* hexagonal ZrMoN2 (P-6m2, No. 187): PET-MAD-S 1.6 (machine-learned potential) bulk modulus 224 GPa
* tetragonal Re6GaIr (P4/mmm, No. 123), 1/1 superlattice: DFT-PBEsol E_f 0.11 eV/atom